r2SCAN ΔSCF on r2SCAN+rVV10 geometries gives a surface O atom (bonded to Si, and to B of the adsorbate; 0.3 Å below the adsorbate-free surface's top heavy atom) beside the adsorbed product of the step O-H* + B2H6 → O-B2H5* + H2 on hydroxylated α-cristobalite SiO2(101) (single silanols, 4.9 OH/nm²) (0.61 nm⁻² coverage) (remark: its lab check passed, but had no case like this; the product may have lower forms) a core-level O 1s binding energy (from the vacuum level of the adsorbate-free surface, calibrated to one measured line) of 538.14 eV, a core-level O 1s binding-energy shift (relative to the substrate's own line) of 0.17 eV, an initial-state part of the O 1s shift (relative to the substrate's own line) of 0.14 eV and a final-state (screening) part of the O 1s shift (relative to the substrate's own line) of 0.03 eV.

DFT (PBEsol) gives PdTe2 [P-3m1] (r2SCAN structure) (remark: without dispersion, so weakly bound layers or chains may lie too far apart) a product ρλ of resistivity and mean free path (constant mean free path, along a) of 13.0 ×10⁻¹⁶ Ω m², a product ρλ of resistivity and mean free path (constant mean free path, along c) of 15.5 ×10⁻¹⁶ Ω m² and a product ρλ of resistivity and mean free path (constant mean free path, from the conductivity's mean over directions) of 13.8 ×10⁻¹⁶ Ω m².

r2SCAN+rVV10 predicts that the reaction C3H7Cl2Si* + H* → C3H8 + Cl2Si* at a full inhibitor layer of trichloro(propyl)silane (bound by Si(nPr)Cl3 + H* → SiC3H7Cl2* + HCl; 2.7 per nm²) on a-Al2O3 with a surface OH coverage of 7.2 per nm² (1.11 nm² periodic slab model) (remark: this method missed its lab check on layers' densities and losses; a lower path may exist; one patch of a glass that a learned potential made; the saddle may be that of another motion; the slab has a lower form) has an activation barrier of 2.33 eV.

HSE06 ΔSCF on r2SCAN+rVV10 geometries predicts that a C atom (bonded to 2 H, O and C) of intact adsorbed EtOH on bare Si(100) slab with p(2×2) dimer buckling (0.85 nm⁻² coverage) (remark: less sure, as electrons probably drifted into a level that the hole pulls down) has a core-level C 1s binding energy (from the vacuum level of the adsorbate-free surface, calibrated to one measured line) of 292.40 eV.

optB86b-vdW gives MoS2 (3 layers, stacked AbA CaC AcA) (atomic planes listed from the bottom, A/B/C for anions and a/b/c for cations) (remark: not checked against measurements) a spacing between the facing atomic planes of layers 1 and 2 (from the bottom) of 3.039 Å and a spacing between the facing atomic planes of layers 2 and 3 (from the bottom) of 3.060 Å.

r2SCAN meta-GGA predicts that layered hexagonal phase of ZnO with a magnesium cation fraction of 33.3%, constrained to stay flat (on a wurtzite-phase (0001) template at -3% epitaxial strain, single quasirandom Zn32Mg16O48 supercell) (remark: not checked against measurements) has a lattice constant a of 3.150 Å and a lattice constant c of 5.543 Å.

ωB97M-V/C-PCM//B3LYP-D4 gives cleavage of the Si–O bond in Si(CH3)(OH)2-OSiH3, a molecular model of low-k organosilicate glass, by the NH2O⁻ ion in water (associative pathway, 3 additional explicit waters, etchant concentration 1 mol/L) (remark: this method missed its lab check) a Gibbs energy barrier at 25 °C (largest rise from the reactants or any minimum reached first) of 58.0 kJ/mol and a log10 of the Eyring rate per bond in s⁻¹ (25 °C, 1 mol/L of etchant) of 2.6.

r2SCAN with semicore states predicts that a Zn atom (bonded to 4 O at 1.95 to 2.02 Å) in low-density amorphous structure of InGaZnO4 at 4.75 grams per cubic centimetre (defect-free quenched configuration #6) (remark: such values missed their lab check; a learned potential made the glass) has a quadrupole coupling C_Q of ⁶⁷Zn of -11.8 MHz.

DFT (PBEsol) gives randomly distributed O interstitials in Rh [Fm-3m, No. 225] (2.9 defects per 100 lattice sites) a typical distance from O to the nearest O of 4.64 Å, a typical distance from O to the nearest Rh of 1.90 Å and a typical distance from Rh to the nearest Rh of 2.64 Å.

scalar-relativistic MP2 predicts that a two-atom system of uncharged Ca and Mo in free space (lowest electronic state found, unrestricted calculation) (remark: less sure, as one determinant describes the pair poorly; unlike r2SCAN's) has a net number of unpaired spins (2.2 Å apart) of 6.

r2SCAN meta-GGA gives an O atom (bonded to 3 In; 2.96 Å from the defect) at an O vacancy (charge 0; the missing O was bonded to 3 In; nearest metals In at 1.7 Å, In at 1.8 Å, In at 2.8 Å, In at 3.3 Å and In at 3.7 Å) in amorphous In-Zn-O with In:Zn = 2:1 (remark: not checked against measurements; a learned potential made the glass; with the core hole its sign may differ) an initial-state O 1s binding-energy shift (relative to its element's mean in the defect-free film) of -0.46 eV and an initial-state O 1s binding-energy shift (relative to the same atom without the defect) of -0.07 eV.

r2SCAN+rVV10 predicts that an m-Hf0.5Zr0.5O2 (111) slab in vacuum (P21/c, 3 cation layers) (Hf/Zr/Hf/Zr plane sequence, bare faces) (remark: not checked against measurements) has a spacing between cation layers 1 and 2 (counted from the surface, mean of both faces) of 2.817 Å.

RPBE ΔSCF on r2SCAN+rVV10 geometries gives a surface Ru atom (bonded to 9 Ru, and to C of the adsorbate; 1.1 Å below the adsorbate-free surface's top heavy atom) beside reacted Cr(CO)6 (split into C5CrO5 (on Ru) and CO (on Ru)) on Ru(0001)-p(2×2)-O (θ = 1/4, hcp sites) (0.99 nm⁻² coverage) (remark: its lab check passed, but had no case like this; other products may be lower) a core-level Ru 3d5/2 binding energy (from the Fermi level, calibrated to one measured line) of 279.82 eV and a core-level Ru 3d5/2 binding-energy shift (relative to the substrate's own line) of -0.18 eV.

ωB97M-V//ωB97X-D3(BJ) predicts that gaseous W(CO)5(PH3) (name: pentacarbonyl(phosphine)tungsten) (remark: not checked against measurements; the ion is at best metastable) has an adiabatic electron affinity of 0.38 eV and an anion vertical detachment energy of 0.49 eV.

transition-state theory on HSE06-D3(BJ)//r2SCAN+rVV10 predicts that the reaction SiCl2(g) + H* → SiHCl2* (insertion in a surface bond) at a surface Ge atom on H/Ge(001)-(2×1) (2.56 nm² simulation cell) (remark: not checked against measurements) has a log10 of the rate of crossing the barrier in s⁻¹ (from the gas at 1 Torr, per free site, 300 °C) of 2.9, a log10 of the rate of crossing the barrier in s⁻¹ (from the gas at 1 Torr, per free site, 400 °C) of 2.7, a log10 of the rate of crossing the barrier in s⁻¹ (from the gas at 1 Torr, per free site, 500 °C) of 2.6, a log10 of the rate constant of crossing the barrier in s⁻¹ (from the adsorbed state, 300 °C) of 7.2, a log10 of the rate constant of crossing the barrier in s⁻¹ (from the adsorbed state, 400 °C) of 8.0 and a log10 of the rate constant of crossing the barrier in s⁻¹ (from the adsorbed state, 500 °C) of 8.7.

r2SCAN + transition-state theory predicts that missing oxygen atom in amorphous In-Ga-Zn oxide with In, Ga and Zn in the atomic ratio 1:2:1 (S1 (171-atom structural model)) (remark: a learned potential made the glass; not checked against measurements) has a log10 of the defect's diffusivity in cm²/s (at 100 °C, Fermi level at the conduction band minimum, with trapping at charge 0) of -22.1, a log10 of the defect's diffusivity in cm²/s (at 200 °C, Fermi level at the conduction band minimum, with trapping at charge 0) of -17.4, a log10 of the defect's diffusivity in cm²/s (at 300 °C, Fermi level at the conduction band minimum, with trapping at charge 0) of -14.4 and a log10 of the defect's diffusivity in cm²/s (at 400 °C, Fermi level at the conduction band minimum, with trapping at charge 0) of -12.3.

r2SCAN+rVV10//rev-vdW-DF2 gives the reaction Ti(N(CH3)2)3(Cp)* → Ti(cyclo[CCHCHCHCH])(N(CH3)2)3* + H* on Al-terminated Al3Ti(110) (remark: the same calculation in rev-vdW-DF2 missed its lab check) an activation barrier from the adsorbed reactant of 1.11 eV and an energy of the transition state relative to the gas-phase reactant of -0.09 eV.

transition-state theory on rev-vdW-DF2//r2SCAN+rVV10 predicts that pyrrole adsorbed on bare (110) face of molybdenum (1.12 nm² supercell, gas pressure 10 Pa) (remark: this method missed its lab check on desorption) has a log10 of the equilibrium fractional coverage by the intact molecule, ignoring reactions (250 °C) of 0.0.

RPBE on r2SCAN+rVV10 geometries gives one Ag atom on free-standing monolayer 1H-MoS2 with one Mo vacancy (remark: not checked against measurements; leaving the opening costs more) a barrier to pass through the sheet from where it lands of 0.03 eV.

DFT (PBEsol) predicts that antipolar orthorhombic (Pbca) ZrO2 with Si on 12.5% of the cation sites, with the dopants filling adjacent cation planes in turn, normal to the polar phase's a axis (stress-free, Zr28Si4O64 cell) (remark: not checked against measurements) has a shortest edge of the pseudocubic cell of 5.007 Å, a middle edge of the pseudocubic cell of 5.073 Å and a longest edge of the pseudocubic cell of 5.145 Å.

r2SCAN+rVV10 gives an unsupported 8-cation-layer HfO2 (112) slab cleaved from the tetragonal P42/nmc phase (orientation given for a 3.6 × 3.6 × 5.2 Å bulk cell, each surface carrying 5 adsorbed H2O per 36 Å²) (remark: not checked against measurements; the film left that phase as it relaxed, and what it became depends on the search; some molecules are loosely bound and turn easily; sensitive to the arrangement of H; the k-mesh can miss a band edge) an ionisation energy (mean of both faces) of 5.75 eV, an electron affinity (mean of both faces) of 0.68 eV and a computed band gap (counting any surface states) of 5.1 eV.

RPBE ΔSCF on r2SCAN+rVV10 geometries gives a surface Cu atom (bonded to 9 Cu, and to 2 Ge of the adsorbate; 0.2 Å above the adsorbate-free surface's top heavy atom) beside intact adsorbed Ge2H6 on bare Cu(111) (coverage 1.14 per nm²) (remark: its lab check passed, but had no case like this; partly dissociated, with a bond stretched by over 18%; at best metastable, as a reacted form is lower) a core-level Cu 2p3/2 binding energy (from the Fermi level, calibrated to one measured line) of 933.18 eV and a core-level Cu 2p3/2 binding-energy shift (relative to the substrate's own line) of 0.37 eV.

DFT (PBEsol) predicts that B1-phase GaN with Zn occupying 12.5% and Ti occupying 12.5% of cation sites (no applied stress, one SQS realization with cell contents Ga36Zn6Ti6N48) (remark: not checked against measurements) has a lattice constant a of 4.239 Å.

r2SCAN on HSE06 geometries predicts that a complex of a tin-site vacancy and a hydrogen interstitial in tetragonal rutile SnO2 (charge -2, spin 1/2, about C1 symmetry, nucleus: O with 3 Sn at 2.07 to 2.08 Å, 2.65 Å from the atom with the most spin) has a quadrupole coupling eQVzz/h of ¹⁷O of 5.26 MHz and a net spin on the atom (in its Voronoi cell) of 0.081 electrons.